r2SCAN run on V2Fe4H [P4/mmm] finished: maximum atomic magnetic moment μ_max = 2.50 μ_B, saturation magnetic polarisation J_s = 1.12 T, absolute DOS spin polarization at E_F = 5 %
r2SCAN run on GeLaSi [P-6m2] finished: net magnetization = 0.00 Bohr magnetons per atom
a calculation of effective masses (r2SCAN on HSE06's structure, without spin-orbit coupling) run on Ca6N2SeSi [Imm2] finished: smallest principal effective mass of holes = 0.38 m_0, hole effective mass in the heaviest direction = 0.44 m_0, vertical energy spacing from the valence band edge to the next band below = 0.00 eV, smallest vertical gap to the next band up among states near the conduction band edge = 0.01 eV, closest approach in energy of the top valence band to the next lower band around the VBM = 0.00 eV, mean m* of the heavier charge carrier (r²SCAN) = 0.42 m_0
r2SCAN+rVV10 run on RbLi2Br3 [Immm] finished: ΔH_f = -1.82 eV atom⁻¹
PBEsol run on La2LuSn [P4/mmm] finished: electrical resistivity at 300 K = 68.9 μΩ-cm
r2SCAN+rVV10 run on kesterite-type Ag2GeSe4Zn finished: hole effective mass in the heaviest direction = 0.79 m_0, vertical energy spacing from the valence band edge to the next band below = 0.24 eV, smallest vertical gap to the next band up among states near the conduction band edge = 1.74 eV, closest approach in energy of the top valence band to the next lower band around the VBM = 0.16 eV, larger of the average electron and hole effective masses = 0.55 m_0
optB88-vdW run on NaSnSb [P63mc] finished: atomic volume = 33.1 Å^3/atom
an independent-particle absorption spectrum (r2SCAN+rVV10, shifted to HSE06's gap) run on AsBeNa [P63/mmc] finished: refractive-index anisotropy at 589 nm = 0.341, optical constant n at 589 nm = 3.10, calculated offset of the absorption edge above E_g = 0.61 eV